First-principles data

| Crystal | Symmetry | Functional | Result |
|---|---|---|---|
| monoclinic Ba₂S₅Sn₂ | No. 12 | r2SCAN+rVV10 | interband ε2 (3 eV) 3.3; interband ε2 (5 eV) 6.7 |
| orthorhombic Ca₂Pt₂Si₃ | No. 63 | r2SCAN | mean Bader basin volume (Ca) 12.6 Å³; mean Bader basin volume (Pt) 23.3 Å³; mean Bader basin volume (Si) 18.8 Å³ |
| La4SnBiO | Cmcm | r2SCAN+rVV10 | plasma frequency 2.24 eV; rms Fermi velocity 3.18 ×10⁵ m/s; resistivity times mean free path 32.8 ×10⁻¹⁶ Ω m²; lowest plasma frequency 1.70 eV; highest plasma frequency 2.59 eV; resistivity times mean free path along best axis 25.0 ×10⁻¹⁶ Ω m² |
| triclinic C₁₄H₁₂AgN₃O₅ | No. 2 | r2SCAN+rVV10 shifted to the HSE06 gap | onset of direct absorption at 1 per μm 3.42 eV; calculated onset above band gap 0.07 eV; onset of direct absorption at 10 per μm 4.10 eV; direct absorption at 589 nm 0.00 per μm; efficiency of an ideal solar cell 0.5 μm thick by direct absorption 1.3 % |